According to CHGNet 0.3.0+D3(BJ) (machine-learned potential), a two-dimensional (2D) nanosheet of W<sub>2</sub>S<sub>3</sub>Se (+1% in-plane uniaxial strain perpendicular to the shortest lattice vector, other dimensions fixed) has a strain energy E<sub>s</sub> of 0.991 meV per atom and an in-plane uniaxial stress (+ tensile, − compressive) of 1.010 N/m.

According to rigid-ion Morse (force field), ilmenite-type MnGeO3 (space group R-3) (-2% uniaxial strain along [0001]) has a strain energy E<sub>s</sub> of 3.130 meV per atom and a uniaxial stress σ (positive in tension) of -4.774 GPa.

According to PET-OMat-S (machine-learned potential), marcasite FeS<sub>2</sub> (under uniaxial strain of +1.6% in the [001] direction, other dimensions fixed) has a strain energy E<sub>s</sub> of 3.127 meV per atom and a uniaxial stress σ (positive in tension) of 4.728 GPa.

At the MACE-MPA-0 (machine-learned potential) level, delta-HfN (-1.5% equibiaxial strain in (001)) shows a strain energy E<sub>s</sub> of 9.748 meV per atom and an average in-plane normal stress (+ tensile, − compressive) of -9.317 GPa.

At the MACE-MPA-0 (machine-learned potential) level, tetragonal Ni<sub>2</sub>PdSi<sub>3</sub> (space group P4mm) (+2% uniaxial deformation along [100]) shows a strain energy E<sub>s</sub> of 0.837 meV per atom and a uniaxial stress σ (positive in tension) of 1.096 GPa.

At the rigid-ion Morse (force field) level, Ba3SnTi2O9 (space group P4/mmm) (+1.6% uniaxial strain along [001]) shows a strain energy E<sub>s</sub> of 1.664 meV per atom and a uniaxial stress σ (positive in tension) of 2.479 GPa.

According to PET-OMAD-S (machine-learned potential), trigonal Ga<sub>3</sub>N<sub>2</sub>P (space group P3m1) (+2.4% equibiaxial strain in (0001)) has a strain energy E<sub>s</sub> of 11.90 meV per atom and an average in-plane normal stress (+ tensile, − compressive) of 5.527 GPa.

According to GGA-PBE, monoclinic Y<sub>4</sub>AsO<sub>4</sub>Cl (space group P2/m) (under uniaxial strain of +1% in the [010] direction, other dimensions fixed) has a strain energy E<sub>s</sub> of 0.834 meV per atom and a uniaxial stress σ (positive in tension) of 1.669 GPa.

At the GFN1-xTB (tight binding) level, Nb4S3Se5 (space group P3m1) (+3% biaxial strain in the (0001) plane) shows a strain energy E<sub>s</sub> of 11.68 meV per atom and an average in-plane normal stress (+ tensile, − compressive) of 3.273 GPa.

According to GGA-PBE, tetragonal Nd<sub>2</sub>SbO<sub>2</sub> (space group I4/mmm) (+2% equibiaxial strain in (110)) (remark: doubtful: the reference from which the result counts may be unsound) has a strain energy E<sub>s</sub> of -47.39 meV per atom.

At the GGA-PBE level, rhombohedral Cd<sub>5</sub>SeTe<sub>4</sub> (space group R3m) (+0.8% equibiaxial strain in (0001)) shows a strain energy E<sub>s</sub> of 0.938 meV per atom and an average in-plane normal stress (+ tensile, − compressive) of 0.525 GPa.

At the GGA-PBE level, rock-salt SnSe (-0.75% uniaxial deformation along [001]) shows a strain energy E<sub>s</sub> of 0.608 meV per atom and a uniaxial stress σ (positive in tension) of -0.949 GPa.

At the PET-OMat-S (machine-learned potential) level, KLiSe (space group P4/nmm) (-0.8% uniaxial strain along [100]) shows a strain energy E<sub>s</sub> of 0.204 meV per atom and a uniaxial stress σ (positive in tension) of -0.322 GPa.

According to GGA-PBE, orthorhombic SiGeC<sub>14</sub> (space group Imm2) (+3% equibiaxial strain in (001)) (remark: doubtful) has a strain energy E<sub>s</sub> of 27.76 meV per atom.

At the PET-MAD-S 1.6 (machine-learned potential) level, trigonal Hg<sub>2</sub>STe (space group P3m1) (-2% equibiaxial strain in (0001)) shows a strain energy E<sub>s</sub> of 5.641 meV per atom and an average in-plane normal stress (+ tensile, − compressive) of -1.491 GPa.

At the PET-OMat-S (machine-learned potential) level, rhombohedral AlGa<sub>2</sub>N<sub>3</sub> (space group R3) (biaxially strained by +2.4% in the (0001) plane, cell otherwise fixed) shows a strain energy E<sub>s</sub> of 17.66 meV per atom and an average in-plane normal stress (+ tensile, − compressive) of 9.792 GPa.

At the MACE-MPA-0 (machine-learned potential) level, rhombohedral Ta<sub>2</sub>Li<sub>16</sub>N<sub>8</sub>O (space group R-3) (+1.5% equibiaxial strain in (0001)) shows a strain energy E<sub>s</sub> of 2.215 meV per atom and an average in-plane normal stress (+ tensile, − compressive) of 2.322 GPa.

At the GGA-PBEsol level, tetragonal TaHf<sub>2</sub>ScO<sub>8</sub> (space group I-4) (biaxially strained by +3% in the (001) plane, cell otherwise fixed) shows a strain energy E<sub>s</sub> of 29.52 meV per atom and an average in-plane normal stress (+ tensile, − compressive) of 14.07 GPa.

According to PET-MAD-S 1.6 (machine-learned potential), AlGaPAs (space group Pmc21) (+3.6% shear strain between [001] and [010]) has a strain energy E<sub>s</sub> of 2.968 meV per atom and a shear stress of 1.262 GPa.

According to PW91, orthorhombic Si<sub>2</sub>CN<sub>4</sub> (space group Aea2) (-2.4% equibiaxial strain in (001)) has a strain energy E<sub>s</sub> of 11.10 meV per atom and an average in-plane normal stress (+ tensile, − compressive) of -5.091 GPa.

At the PET-OMat-S (machine-learned potential) level, monoclinic TiHf<sub>2</sub>C<sub>3</sub> (space group P2/m) (-2.4% equibiaxial strain in (001)) shows a strain energy E<sub>s</sub> of 21.73 meV per atom and an average in-plane normal stress (+ tensile, − compressive) of -12.87 GPa.

According to WC, wurtzite ZnS (space group P6<sub>3</sub>mc) (-0.8% equibiaxial strain in (0001)) has a strain energy E<sub>s</sub> of 0.967 meV per atom and an average in-plane normal stress (+ tensile, − compressive) of -1.020 GPa.

At the MACE-MPA-0 (machine-learned potential) level, monoclinic ZrCu (space group Cm) (+2.4% uniaxial deformation along [100]) shows a strain energy E<sub>s</sub> of 1.462 meV per atom and a uniaxial stress σ (positive in tension) of 1.105 GPa.

According to MACE-MPA-0 (machine-learned potential), Ru5Co (space group P-3m1) (+3% biaxial strain in the (0001) plane) has a strain energy E<sub>s</sub> of 46.10 meV per atom and an average in-plane normal stress (+ tensile, − compressive) of 16.90 GPa.